{"formula": "Pd/Cu(100) (single adatom)", "xc": "transition-state theory on r2SCAN+rVV10", "remark": "this method missed its lab check on barriers; the prefactor is assumed, and may be tenfold off", "rate constant k_ex(25 °C) per path for exchange with a surface atom [s⁻¹]": 0.00026, "rate constant k_ex(100 °C) per path for exchange with a surface atom [s⁻¹]": 0.44, "rate constant k_ex(250 °C) per path for exchange with a surface atom [s⁻¹]": 2100, "rate constant k_ex(400 °C) per path for exchange with a surface atom [s⁻¹]": 230000}
{"formula": "the gas-phase ligand exchange Ir(acac)3 + AlH3 → IrH(acac)2 + AlH2(acac)", "case": "acac: acetylacetonate", "xc": "transition-state theory with Eckart tunneling on PBE0-D3(BJ)//ωB97X-D3(BJ)", "remark": "not checked against measurements; in ωB97M-V at 300 °C it's limited by collisions, so only an upper bound; part of the path wasn't followed, so the barrier may be higher; a far lower saddle may exist; overstated, as the saddle lies below the reactants", "log10 k_HPL at 100 °C (k in cm³/molecule/s)": -9.4, "log10 k_HPL at 200 °C (k in cm³/molecule/s)": -9.3, "log10 k_HPL at 300 °C (k in cm³/molecule/s)": -9.4, "log10 k_HPL at 400 °C (k in cm³/molecule/s)": -9.5}
{"formula": "Al-site Ti at the commensurate NiAl(110)/TaN(0001) heterointerface, with TaN in the WC structure type and Ta-terminated", "case": "on the most open Al position, 1 solute per 1.51 nm², 13:20 surface-cell ratio, 16.1° in-plane rotation, TaN under 1.5% and -0.6% strain", "xc": "r2SCAN", "remark": "not checked against measurements; an idealized interface, with no sites tried inside the TaN", "impurity segregation energy with respect to a substitutional lattice site in bulk NiAl (negative if bound) [eV]": -0.03}
{"formula": "ferroelectric LiNbO₃", "case": "substitutional Ag impurity at the Nb site (AgNb)", "xc": "HSE06", "remark": "less sure for a partly filled d or f shell; the host's gap is unsure", "(+4/+3) charge transition level above the VBM [eV]": 0.99, "(+4/+3) charge transition level below the CBM [eV]": 4.14, "(+3/0) charge transition level above the VBM [eV]": 1.51, "(+3/0) charge transition level below the CBM [eV]": 3.62, "(−2/−3) charge transition level above the VBM [eV]": 2.27, "(−2/−3) charge transition level below the CBM [eV]": 2.86}
{"formula": "C_O + H near the interface of amorphous Al₂O₃ on amorphous In₃GaZn₂O₈", "case": "distance from interface 1 into the amorphous In₃GaZn₂O₈: 2.3 Å", "xc": "r2SCAN", "remark": "one site in one model; a metastable level in HSE06; the glass itself may hold the carrier; includes a wider rearrangement of the stack; its depth differs with its charge; the same calculation in HSE06 missed its lab check", "(+4/+3) charge transition level above the a-In₃GaZn₂O₈ VBM [eV]": 0.41, "(+2/+1) charge transition level above the a-In₃GaZn₂O₈ VBM [eV]": 0.78}
{"formula": "hexagonal La2O3", "sg": "P-3m1", "case": "N on O's site next to Si on La's site, charge +3, spin 1/2, on the O site with 4 La at a mean 2.39 Å, about C1 symmetry, nucleus: La with 6 O at 2.30 to 2.71 Å and 1 N at 2.71 Å, 2.71 Å from the atom with the most spin", "xc": "PBEsol on HSE06 geometries", "remark": "the isotropic part lacks core polarization", "¹³⁹La isotropic hyperfine coupling constant [MHz]": -7.15, "axial component T of the ¹³⁹La A-tensor (A∥ = a_iso + 2T) [MHz]": 3.01}
{"formula": "bare W(110)", "case": "band of the bend of CH bonded to two C and two W (mixed with the bend of CH bonded to two C and three W; the 4th highest in wavenumber of 5 such; one mode per cell) at the reacting site after the step RuCp2 → Ru(C5H5)* + C5H5*, 1.1 nm² cell", "xc": "PBEsol", "remark": "such values missed their lab check in r2SCAN+rVV10; the product may have lower forms", "harmonic normal-mode frequency [cm⁻¹]": 788}
{"formula": "aqueous conversion of [Y(C2HO4)(H2O)6]²⁺ (square antiprismatic, singlet, ligand bound by 2 carboxyl O, protonated at carboxyl O) to [Y(C2HO4)(H2O)8]²⁺ (capped square antiprismatic, singlet, ligand bound by 1 carboxyl O, protonated at carboxyl O)", "case": "balanced by liquid water; ligand, in any protonation state: oxalate", "xc": "ωB97M-V/SMD//B3LYP-D4 with 12 explicit outer waters and a learned potential's vibrations", "remark": "not checked against measurements; unsure by about 10 kJ/mol", "standard Gibbs energy change at 25 °C [kJ mol⁻¹]": 14.0}